formula; system; functional; remark; mean O 1s core-level binding-energy shift over 64 sites (relative to the O mean in the defect-free film) [eV]; O 1s core-level binding energy shift relative to the O average in the defect-free film (minimum over 64 sites) [eV]; ΔBE(O 1s) relative to the O mean in the defect-free film (max of 64 sites) [eV]; site-to-site variation (1σ) in the O 1s core-level shift across 64 sites [eV]; mean core-level binding-energy shift ΔEB of O 1s (3 sites bonded to 2 Ga and 1 Zn, zero at the O average of the defect-free film) [eV]; mean core-level binding-energy shift ΔEB of O 1s (6 sites bonded to 1 Ga and 2 Zn, zero at the O average of the defect-free film) [eV]
amorphous InGaZnO4; O atom (of those within 4 Å) whose 1s level changes most at an O vacancy (charge 0); LAK ΔSCF on r²SCAN geometries; "not checked against measurements; a learned potential made the glass; some sites may ionize in a larger cell; some sites include a lasting rearrangement of the glass"; -0.08; -1.24; 1.06; 0.48; 0.45; -0.37